Task: estimate the r2SCAN+rVV10 result for tris(methylcyclopentadienyl)yttrium adsorbed on a full inhibitor layer of (dimethylamino)trimethylsilane (bound by SiMe3(NMe2) → SiC5H14N* + ½ H2; 2.0 per nm²), less one molecule per cell, on bare W(110) slab (supercell area of 1.48 nm²).
Answer: shortest C–W distance between the molecule and the surface (C in the molecule, W in the surface) 2.16 angstrom, Y height of the precursor above the pristine layer's top heavy atom -0.4 angstrom and adsorbate net charge from Bader analysis -1.10 e

Q: What does transition-state theory on HSE06-D3(BJ)//r2SCAN+rVV10 give for the reaction Ru(tmm)(CO)3 → Ru(tmm)(CO)2* + CO (Ru(tmm)(CO)3 = tricarbonyl(trimethylenemethane)ruthenium) on chlorinated m-HfO2(-111) (2.3 terminal Cl/nm², 6.9 bridging Cl/nm²) (surface cell area 1.31 nm², p = 10 Pa) (remark: r2SCAN+rVV10 missed its lab check on sticking probabilities; includes the strain of a crowded layer)?
A: The Arrhenius Ea of the reaction from the adsorbed state at 250 °C is 1.94 eV, the log10[k(250 °C)/s⁻¹] for the adsorbed precursor state reacting is -4.6, the lg(k_rev/s⁻¹), T = 250 °C is 5.7 and the log10 of the reaction probability at 250 °C is -16.7.

Task: estimate the transition-state theory on r2SCAN+rVV10 result for the reaction Ru(tmm)(CO)3 → C7H5O3Ru* + H* (by C-H scission; Ru(tmm)(CO)3 = tricarbonyl(trimethylenemethane)ruthenium) at a full inhibitor layer of CF3C2H4SH (bound by CF3C2H4SH → C3H4SF3* + ½ H2; 5.7 per nm²) on bare Ru(0001) slab (surface cell area 1.57 nm², p = 10 Pa) (remark: not checked against measurements; a surface atom is drawn up, over an unknown barrier; from a constrained structure, not a true saddle; with estimated vibrations).
Answer: log10[k(250 °C)/s⁻¹] for the adsorbed precursor state reacting -56.9

Q: What does optB88-vdW//r2SCAN+rVV10 give for the reaction O-[C5H10F3Si]* + MoCl5 → O-MoCl4* + [C5H10F3Si]Cl at a full inhibitor layer of (dimethylamino)dimethyl(3,3,3-trifluoropropyl)silane (bound by SiMe2(C2H4CF3)(NMe2) + H* → SiC5H10F3* + C2H7N; 2.1 per nm²), less one molecule per cell, on OH-terminated amorphous SiO2 (4.1 OH nm⁻²) (supercell area of 1.45 nm²) (remark: not checked against measurements; one patch of a glass that a learned potential made; the slab has a lower form)?
A: The apparent activation energy relative to the separated reactants is 1.23 eV, the transition-state energy relative to the adsorbed state is 2.27 eV, the final-state energy with products adsorbed, relative to reactants at infinite separation is 0.09 eV and the ΔEr for non-interacting reactants going to non-interacting products is 0.20 eV.

Q: What does transition-state theory on r2SCAN+rVV10 give for bis(ethylcyclopentadienyl)ruthenium adsorbed on a full inhibitor layer of phenylphosphonic acid (bound by PhPO3H2 → PC6H6O3* + ½ H2; 4.5 per nm²) on bare (100) face of TiN (surface cell area 1.78 nm², p = 10 Pa) (remark: not checked against measurements; its electronic state is in doubt; with estimated vibrations)?
A: The log10 of the equilibrium site occupancy (fraction of sites) by the intact molecule at 250 °C, neglecting reactions is -8.1.

Q: What does transition-state theory on r2SCAN+rVV10 give for the reaction [C4H9S]* + CoCp(CO)2 → [C4H9S]Co(C5H5)(CO)* + CO (CoCp(CO)2 = dicarbonyl(cyclopentadienyl)cobalt) at a full inhibitor layer of butanethiol (bound by BuSH → C4H9S* + ½ H2; 6.1 per nm²), less one molecule per cell, on bare Cu(111) slab (surface cell area 1.48 nm², p = 10 Pa) (remark: not checked against measurements; with estimated vibrations)?
A: The Arrhenius activation energy for product desorption into the gas phase at 250 °C is 0.39 eV, the log₁₀ of the Arrhenius prefactor for desorption of the gaseous reaction product, in s⁻¹, at 250 °C is 15.4 and the log10 of the rate coefficient for desorption of the gaseous product in s⁻¹ at 250 °C is 11.6.